Simulation summary

* Tl2HfSe3 in P21/m, #11, 300 K: r2SCAN+rVV10 lattice contribution to the thermal conductivity 0.70 W/(m K), isotopically pure lattice thermal conductivity 0.71 W/(m K), lattice thermal conductivity at a crystallite size of 100 nm 0.59 W/(m K), phonon thermal diffusivity Dph 0.48 mm²/s, constant-volume heat capacity 1.46 MJ/(m³ K), heat-capacity-weighted anharmonic phonon linewidth as a percentage of frequency 3.7